Simulation summary

Within r2SCAN meta-GGA, a S-for-C substitution paired with a P-for-Si substitution (S_{C}–P_{Si}) in 4H-carborundum in P6₃mc (4H polytype, +1 charge state, Si site with 4 C neighbors at 1.88–1.89 Å and C site with 4 Si neighbors at 1.88–1.90 Å) (remark: such values missed their lab check) is found to have an initial-state C 1s binding-energy shift from the perfect crystal (mean over 3 atoms 2.1 Å from the defect's centre) of 0.96 eV, an initial-state Si 2p binding-energy shift from the perfect crystal (mean over 3 atoms 2.9 Å from the defect's centre) of 0.86 eV, an initial-state C 1s binding-energy shift from the perfect crystal (mean over 4 atoms 3.4 Å from the defect's centre) of 0.56 eV, an initial-state Si 2p binding-energy shift from the perfect crystal (mean over 3 atoms 3.5 Å from the defect's centre) of 0.29 eV and an initial-state C 1s binding-energy shift from the perfect crystal (mean over 3 atoms 4.1 Å from the defect's centre) of 0.15 eV.
Within r2SCAN meta-GGA, S at a substitutional site paired with Mg at a substitutional site (S_{C}–Mg_{C}) in cubic diamond (carbon) (q = -2) (remark: such values missed their lab check; one k-point can split like atoms by about 0.3 eV) is found to have an initial-state C 1s binding-energy shift from the perfect crystal (one atom 2.8 Å from the defect's centre, the lower in value of 2 sorts there) of -4.49 eV, an initial-state C 1s binding-energy shift from the perfect crystal (mean over 2 atoms 2.8 Å from the defect's centre, the higher in value of 2 sorts there) of -1.29 eV, an initial-state C 1s binding-energy shift from the perfect crystal (mean over 2 atoms 2.9 Å from the defect's centre) of -1.54 eV, an initial-state C 1s binding-energy shift from the perfect crystal (mean over 2 atoms 3.1 Å from the defect's centre) of -1.44 eV and an initial-state C 1s binding-energy shift from the perfect crystal (one atom 3.2 Å from the defect's centre) of -0.99 eV.